Simulation summary

In the lab, the (110) surface of GaAs (F-43m) shows a surface energy of 0.86 J/m² (zinc-blende, (110) face).
Task: estimate the SevenNet-l3i5+D3(BJ) (machine-learned potential) result for GaAs (110) (t$_{film}$ = 10.1 Å).
Answer: surface energy per unit area 0.8 J/m²

Task: estimate the MACE-MPA-0 (machine-learned potential) result for Al$_4$SnGeSi$_2$O$_{14}$ in Cm, #8.
Answer: maximum phonon frequency at Γ (simulation cell) 1103 1/cm

Q: What does rev-vdW-DF2 give for WMoO$_6$ in Pmn2$_1$, #31?
A: The unit cell dimension a is 3.739 Å, the lattice parameter b is 14.19 Å, the unit cell dimension c is 3.842 Å, the ρ$_{calc}$ is 6.123 g/cm³, the mean nearest-neighbor separation is 1.788 Å and the average spacing between adjacent layers is 7.096 Å.

Experimentally, CdSe (wurtzite, P63mc) has an ionisation energy of 6.62 eV (photothreshold).
Task: estimate the r²SCAN result for the (11-20) surface of CdSe in P63/mmc (10.2 Å film).
Answer: IP 5.9 eV